Computed values

Na3AlAs2 (space group Ibam) / r2SCAN+rVV10 / formation energy -0.65 eV per atom
Ta6C3N (space group R3) / DFT (r2SCAN) / formation energy -0.76 eV per atom
Ta7(P2O7)8 (space group P-1) / DFT (r2SCAN) / formation energy -2.49 eV per atom
AgZn3GaS5 (space group C222_1) / hybrid DFT (HSE06) / formation energy -0.83 eV per atom